Y2AuZn3 (space group Fmmm) by DFT (r2SCAN) -> interband imaginary permittivity ε″ at 0.5 eV 66, interband imaginary permittivity ε″ at 0.75 eV 51, interband imaginary permittivity ε″ at 1 eV 32, interband imaginary permittivity ε″ at 1.25 eV 18, interband imaginary permittivity ε″ at 1.5 eV 16, interband imaginary permittivity ε″ at 2 eV 10
hexagonal YCo3B2 (space group P6/mmm) by DFT (r2SCAN) -> boron electric field gradient (Vzz) -0.22 ×10²¹ V/m², B quadrupolar asymmetry parameter ηQ 0.15, B NQCC (absolute value) 0.216 MHz, highest zero-field quadrupole resonance frequency of the B nuclei 0.109 MHz
rutile TiO2 by DFT (r2SCAN) -> hydrostatic pressure coefficient of the energy gap 4.3 meV/GPa, calculated slope of Eg versus the natural logarithm of volume -0.99 eV, calculated volume deformation potential of the minimum direct band gap -0.99 eV, modulus of hydrostatic compression 230 GPa [lab value: pressure slope of the gap = 11.7 meV/GPa (rutile, 298 K, direct forbidden edge), bulk modulus = 216 GPa (rutile, 298 K)]
triclinic C8H10O4 (space group P-1) by r2SCAN+rVV10 shifted to the HSE06 gap -> n at 589 nm along the indicatrix axis 23° from the crystallographic c axis 1.50, principal refractive index at 589 nm (23° from b) 1.70, refractive index at 589 nm for light polarized at 35° to a 2.37
triclinic C7H7NO3 (space group P-1) by r2SCAN+rVV10 -> elastic tensor component C24 1.0 GPa, elastic tensor component C25 1.2 GPa, elastic tensor component C26 3.3 GPa, elastic tensor component C34 -0.7 GPa, elastic tensor component C35 0.9 GPa, elastic tensor component C36 -0.7 GPa
Li2MgPd3O8 (space group R-3m) by DFT (r2SCAN) -> in-plane (ab) hole effective mass 4.8 m_e, c-axis hole effective mass 3.2 m_e
AuSnIrSe3 (space group Cmcm) by DFT (r2SCAN) -> mean interband ε″ (800–2500 nm) 12
C35H30BrFN4O4 (space group P1) by hybrid DFT (HSE06) -> calculated energy gap 3.25 eV
Rb3CuCd2F9 (space group C2/m) by r2SCAN+U -> Cu–F nearest-neighbor distance 1.90 Å, Cd–F nearest-neighbor distance 2.20 Å, Rb–F nearest-neighbor distance 2.96 Å
MoBr2Cl2 (space group C2/m) by r2SCAN+U+rVV10 shifted to the HSE06 gap -> n at 589 nm along the indicatrix axis 53° from the crystallographic c axis 2.27, refractive index at 589 nm for light polarized at 16° to a 3.34, principal refractive index at 589 nm (9° from b) 3.91
tetragonal Ba2Pd3Sn4Bi (space group P-4m2) by DFT (r2SCAN) -> density of states at the Fermi energy 0.45 per eV per atom
C9H14N2O4Pt (space group P-1) by r2SCAN+rVV10 -> N–H nearest-neighbor distance 1.03 Å, H–C nearest-neighbor distance 1.09 Å, C–O nearest-neighbor distance 1.22 Å, N–Pt nearest-neighbor distance 2.03 Å